Calculated properties

DFT-r2SCAN gives ScRu2 in P63/mmc a G-modulus of 51 GPa and a tensile modulus of 142 GPa.
DFT-PBE predicts that tetragonal Ba2Nb5O9 in P4/mmm, no. 123 has a G-modulus of 104.9 GPa and a tensile modulus of 263 GPa.
DFT-r2SCAN predicts that Na3SbO4 in P2/c has a G-modulus of 51.5 GPa and a tensile modulus of 127 GPa.
DFT-r2SCAN predicts that rhombohedral ClEu4N3 in R-3m, no. 166 has a G-modulus of 42 GPa and a tensile modulus of 108 GPa.